DFT results

a-Hf0.94Ta0.06O2.03 by r²SCAN with HSE06's shift (remark: a learned potential made the glass) -> calculated Eg (Tauc) 5.25 eV, optical constant n at 633 nm 2.108